First-principles data

DFT (r2SCAN) predicts that an In atom (neighbours O at 2.07, 2.08, 2.10, 2.14 and 2.26 Å; nearest metal Zn at 2.96 Å; 5.43 Å from the defect) at an O vacancy holding one H (charge 0; as H on metal; the missing O was bonded to 1 In and 3 Zn; nearest metals Zn at 1.7 Å, Zn at 1.9 Å, Zn at 2.6 Å, In at 2.7 Å and Ga at 3.2 Å) in amorphous InGaZnO4 (a-InGaZnO4) (remark: a learned potential made the glass; this form is never the stable one in HSE06) has a local s spin magnetization inside the PAW sphere of 0.004 electrons, an α minus β p-electron population in the atom's PAW sphere of 0.001 electrons and a d-projected spin population within the atomic PAW sphere of 0.001 electrons.
RPBE-D3//r2SCAN+rVV10 gives Ge(100)-(2×1) with one Cl on each dimer atom and adsorbed TaCl5 (non-dissociative adsorption, θ = 0.78 nm⁻²) (remark: not checked against measurements) an energy of adsorption, negative when adsorption is favorable of -0.20 eV.
HSE06-D3(BJ)//r2SCAN+rVV10 predicts that an inhibitor layer of iodoethane (bound by EtI + H* → C2H5* + HI) on amorphous Al2O3 with 7.2 OH/nm² (supercell area of 1.11 nm²) (remark: r2SCAN+rVV10 missed its lab check on layers' densities and losses; one patch of a glass that a learned potential made; the full layer is unfavourable at 200 °C and 100 Pa; the slab has a lower form) has a ΔE per molecule added, θ = 3.6 → 4.5 nm⁻² of 0.50 eV and a ΔE per molecule added, θ = 4.5 → 5.4 nm⁻² of 0.94 eV.
ωB97X-D3(BJ) gives gaseous Rh(O2CH)⁺ (doublet, cation of: (formato)rhodium) a ZPVE of 0.653 eV, a lowest harmonic vibrational frequency of 350 1/cm and a highest vibrational frequency in the harmonic approximation of 3186 1/cm.